First-principles data

Formula & System & Functional & Remark & Highest occupied level relative to that of the wurtzite phase, aligned at the anions [eV] & Shift of the conduction band minimum from its wurtzite-phase value, referenced to the anions [eV] \\
\hline
zinc blende AlN with Zn on 8.33% of the cation sites and Ta on 4.17% of the cation sites & stress-free, one quasi-random Al42Zn4Ta2N48 cell & HSE06 on r2SCAN+rVV10 geometries & not checked against measurements & 0.91 & -0.72 \\
Ca/Ge co-substituted AlN in the layered hexagonal phase, kept flat, with cation-site fractions of 8.33% and 8.33%, respectively & no applied stress, one SQS realization with cell contents Al$_{40}$Ca$_4$Ge$_4$N$_{48}$ & HSE06 on r2SCAN+rVV10 geometries & not checked against measurements & 0.49 & 0.16 \\
AlN in the flat-layer P6_3/mmc-type hexagonal structure (planarity imposed), 8.33% of cation sites occupied by Y & no applied stress, one SQS realization with cell contents Al$_{44}$Y$_4$N$_{48}$ & HSE06 on r2SCAN+rVV10 geometries & not checked against measurements & 1.03 & 0.16 \\
Al$_{0.83}$Sc$_{0.17}$N in the flat-layer P6_3/mmc-type hexagonal structure (planarity imposed), 16.7% of cation sites occupied by In & no applied stress, one SQS realization with cell contents Al$_{32}$Sc$_8$In$_8$N$_{48}$ & HSE06 on r2SCAN+rVV10 geometries & not checked against measurements & 1.02 & 0.26 \\
Y-substituted GaN in the zinc blende structure, with an Y cation site fraction of 16.7% & no applied stress, one SQS realization with cell contents Ga$_{40}$Y$_8$N$_{48}$ & HSE06 on r2SCAN+rVV10 geometries & not checked against measurements & -0.05 & -0.13 \\
zinc blende AlN with Mg on 16.7% of the cation sites and V on 8.33% of the cation sites & stress-free, one quasi-random Al36Mg8V4N48 cell & HSE06 on r2SCAN+rVV10 geometries & not checked against measurements & 0.54 & -0.51 \\
Al$_{0.67}$Sc$_{0.33}$N in the flat-layer P6_3/mmc-type hexagonal structure (planarity imposed), 8.33% of cation sites occupied by Ga & no applied stress, one SQS realization with cell contents Al$_{28}$Sc$_{16}$Ga$_4$N$_{48}$ & HSE06 on r2SCAN+rVV10 geometries & not checked against measurements & 1.28 & -0.48 \\
GaN in the NaCl (B1) structure containing 33.3% scandium on the metal sites & no applied stress, one SQS realization with cell contents Ga$_{32}$Sc$_{16}$N$_{48}$ & HSE06 on r2SCAN+rVV10 geometries & not checked against measurements & 0.77 & 0.28 \\